{"compound": "initially bare Rh(100), after adsorbing 3.5 F per nm²", "system": "1.15 nm² cell", "method": "r2SCAN+rVV10", "remark": "its electronic state is in doubt; this method missed its lab check on level shifts", "work function [eV]": 5.90, "change in work function from the unmodified surface [eV]": 0.70}